Calculated properties

Compound; Space group; System; Method; Remark; Result
wurtzite GaN; P63mc; Ca on Ga's site next to P on N's site, charge +1; r2SCAN; such values missed their lab check; "initial-state N 1s binding-energy shift from the perfect crystal (one atom 2.9 Å from the defect's centre) -0.59 eV; initial-state N 1s binding-energy shift from the perfect crystal (one atom 3.0 Å from the defect's centre, the lower in value of 2 sorts there) -0.64 eV; initial-state N 1s binding-energy shift from the perfect crystal (one atom 3.0 Å from the defect's centre, the higher in value of 2 sorts there) 1.63 eV; initial-state N 1s binding-energy shift from the perfect crystal (one atom 3.1 Å from the defect's centre, the lower in value of 2 sorts there) -0.73 eV; initial-state N 1s binding-energy shift from the perfect crystal (one atom 3.1 Å from the defect's centre, the higher in value of 2 sorts there) 0.62 eV; initial-state N 1s binding-energy shift from the perfect crystal (mean over 2 atoms 3.6 Å from the defect's centre) 0.27 eV"
AlN; -; C–Ga defect pair (CN–GaAl), charge state -1; r2SCAN; such values missed their lab check; "initial-state N 1s binding-energy shift from the perfect crystal (mean over 3 atoms 2.5 Å from the defect's centre) -0.49 eV; initial-state N 1s binding-energy shift from the perfect crystal (mean over 2 atoms 3.3 Å from the defect's centre) -0.55 eV; initial-state N 1s binding-energy shift from the perfect crystal (mean over 3 atoms 3.9 Å from the defect's centre) -0.58 eV"